Crystal & Space group & System & Method & Remark & Total magnetic moment per atom [Bohr magnetons per atom] \\
\hline
FeCo4Ni3 & Pm & - & PBEsol & - & 1.34 \\
CrGaS3 & Cmc21 & - & vdW-DF2 & - & 0.60 \\
RhCo3Ni2 & Pm & - & r2SCAN & - & 1.34 \\
MnAu2Ag & I-4m2 & (100) surface plane, 4.0-Å-thick slab & r2SCAN & - & 1.18 \\
Pu2Pd2In & P4/mbm & (100) surface, 11.1 Å film & LDA & not the ground state & 2.17 \\
RbMoPO5Cl & P4/nmm & (100) surface, 6.5 Å film & HSE06 & - & 0.11 \\
Zr6FeNi & Fmmm & - & PBEsol & - & 0.04 \\
iron tetraboride & P63/mmc & - & PBEsol & - & 0.08 \\
Mn2ZnO6 & P-31m & (10-11) surface, 11.9 Å film & HSE06 & - & 0.44 \\
Mn2Fe2Co & Fmmm & (010) surface plane, 3.9-Å-thick slab & r2SCAN & - & 3.12 \\
PtNiO2 & - & (11-20)-cut slab, about 7 Å thick, orientation given in the ordered crystal's axes, with chromium in place of the outermost nickel & PBEsol & - & 0.44 \\
VAu3 & P63/mmc & (0001) surface, 9.2 Å film & PBEsol & not the ground state & 0.73 \\
HfTiVSe6 & Cm & two-dimensional structure, 1-layer & vdW-DF-cx & - & 0.13 \\
Fe2CoNi3 & Cmmm & - & HSE06 & - & 1.70 \\
hafnium disilicide & - & (0001)-cut slab, ~11 Å thick, outermost Hf replaced by V & PBEsol & - & 0.09 \\
MnPdNiGa & I-4m2 & - & r2SCAN & - & 1.13 \\